{"formula": "cobalt disilicide", "sg": "Fm-3m, No. 225", "case": "migration of the F interstitial", "xc": "r2SCAN meta-GGA", "remark": "not checked against measurements; reaching this path from the most stable site may cost more", "activation barrier for 3D migration neglecting zero-point vibrational energy [eV]": 1.63, "zero-point-corrected energy barrier to three-dimensional migration [eV]": 1.63}
{"formula": "a-HfO2/a-SiO2 stack", "case": "O atom (bonded to 3 Hf at 2.05 to 2.11 Å; 2.5 Å from the defect's centre; 2.1 Å into the amorphous HfO2 from the interface) at an O vacancy with added H (charge -1; 1.6 Å into the amorphous HfO2 from the interface) in a stack", "xc": "PBEsol ΔSCF on HSE06 geometries", "remark": "atoms' shifts narrowly missed their lab check; one small model of the interface; includes a wider rearrangement of the stack; atoms move off their sites", "O 1s core-level shift with respect to the mean binding energy in the interior of a-HfO2 without the defect [eV]": -0.33, "initial-state part of ΔE_B(O 1s) w.r.t. the mean E_B of interior sites in amorphous HfO2 with the defect absent [eV]": -0.38, "core-hole relaxation contribution to the O 1s chemical shift vs. the defect-free a-HfO2 interior average [eV]": 0.05}
{"formula": "BP/WSSe heterobilayer (BP above, WSSe ordered S–W–Se bottom to top) in the AbA Ac stacking", "case": "registry given bottom first, anions in caps, strained to a shared lattice constant a", "xc": "optB86b-vdW", "remark": "not checked against measurements", "electrostatic potential offset between vacuum plateaus (top minus bottom) [mV]": 791.5}
{"formula": "dissociation of adsorbed AlI3 into adsorbed AlI2 and I on the Al/Rh-terminated RhAl(110) surface", "xc": "harmonic transition-state theory on rev-vdW-DF2", "remark": "this method missed its lab check on barriers; it probably has a faster way to split; no saddle, as the path falls straight to the products", "log10 of the forward rate coefficient in s⁻¹ at 200 °C": 12.3, "log10 of the forward rate coefficient in s⁻¹ at 300 °C": 12.2, "log10 of the forward rate coefficient in s⁻¹ at 400 °C": 12.2}